First-principles data

At the PET-OMat-S (machine-learned potential) level, a neutral vacant N site in NbTaCN in R3m (pure-element reservoirs, 28-atom supercell) shows an E_form of 1.36 eV. According to HSE06@PBE, an ultrathin sheet of Sn2S3Se in Cm (thickness of 2 layers) has a theoretical bandgap of 1.69 eV.